Mo3ZrS8 [P-6m2] by GFN1-xTB (tight binding) (remark: doubtful: it relaxed to a cell whose proportions differ from the given one's by over 8%) -> bulk modulus 54 GPa
B27 FeB, +1% biaxial strain parallel to (001) by DFT (PBEsol) -> net moment 0.59 μB/atom; vs measured: unstrained FeB (Pnma): saturation moment per atom 0.56 μB (extrapolated to 0 K)
SnIn4 [C2/m, No. 12], -1.5% biaxial strain parallel to (001) by DFT (PBE) -> lattice constant a 5.537 Å, lattice constant b 3.488 Å, density 7.159 g/cm³, mean distance to the nearest neighbour 3.272 Å, shortest distance from In to its first shell of neighbours 3.272 Å
ordered Cd0.5Zn0.5S [P3m1, No. 156] by DFT (LDA) -> computed band gap 1.29 eV
ScB7N8 [Cm, No. 8], uniaxial [010] strain of +3% by GFN1-xTB (tight binding) -> volume 9.2 Å³/atom
TaHfC2 [P2/m, No. 10], uniaxial [100] strain of +3.6% by SevenNet-0 (machine-learned potential) -> volume 12.0 Å³/atom
TiHfSr2O6 [Fm-3m, No. 225], +0.8% biaxial strain parallel to (111) by DFT (PBE) -> lattice constant a 8.104 Å, density 6.211 g/cm³, mean distance to the nearest neighbour 2.160 Å, shortest distance from O to its first shell of neighbours 1.978 Å, longest distance from O to its first shell of neighbours 2.074 Å, strain normal to the (111) plane -0.573 %
Co6MgGe6 [P6/mmm, No. 191] by rSCAN -> density of states within about 0.4 eV of the Fermi level 0.487 states/eV per atom
ordered Ta0.4Nb0.6N [P-6m2, No. 187] by PET-MAD-S 1.6 (machine-learned potential) -> shear modulus (Hill average) 215.4 GPa, Young's modulus (Hill average) 514.3 GPa, elastic constant C11 534.9 GPa, elastic constant C12 146.4 GPa, elastic constant C13 112.7 GPa, elastic constant C33 717.9 GPa
ScAl3O6 [Cm] by PW91 -> energy of formation -3.18 eV/atom
MgPbSeTe [R3m, No. 160] by PET-MAD-S 1.6 (machine-learned potential) -> elastic constant C44 26.00 GPa, Poisson's ratio (Hill average) 0.280, longitudinal speed of sound in a polycrystal 3.440 km/s, transverse speed of sound in a polycrystal 1.901 km/s, elastic Debye temperature 208.3 K
PdPt3GeSi3 [Pm, No. 6], +0.8% biaxial strain parallel to (001) by DFT (PBE) -> lattice constant a 5.726 Å, lattice constant b 3.668 Å, lattice constant c 6.020 Å, density 11.15 g/cm³, mean distance to the nearest neighbour 2.457 Å, shortest distance from Si to its first shell of neighbours 2.427 Å